Calculated properties

Task: estimate the PET-OMAD-S (machine-learned potential) result for Al2Ga2P3N [Cm] (2/2 superlattice).
Answer: formation energy -0.45 eV per atom

Task: estimate the AM05 result for RbAu3PBr [P3m1].
Answer: formation energy -0.23 eV per atom

Q: What does DFT-PBE give for NbW2CrAsP [P4mm] (1/1 superlattice)?
A: The formation energy is -0.15 eV per atom.

Task: estimate the SCAN result for Ba2Bi [I4/mmm] (remark: doubtful: it includes the strain energy of another functional's geometry).
Answer: formation energy -0.90 eV per atom

Task: estimate the DFT-r2SCAN result for TiSnSi2Ge4 [P2221] (2 + 2 superlattice) (remark: doubtful: it includes the strain energy of another functional's geometry).
Answer: formation energy 0.19 eV per atom

Task: estimate the DFT-PBE result for ordered Mg2Si0.5Ge0.5 [P4/mmm] (1/1 superlattice) (remark: doubtful: it includes the strain energy of another functional's geometry).
Answer: formation energy -0.21 eV per atom

Q: What does DFT-PBEsol give for Mg3Sb2 (magnesium antimonide) [P-3m1]?
A: The formation energy is -0.37 eV per atom.
In experiments on it, the formation enthalpy is -68 kcal/mol.

Task: estimate the PET-OMat-S (machine-learned potential) result for SrNaInHg [P4/mmm] (2 + 2 superlattice).
Answer: formation energy -0.32 eV per atom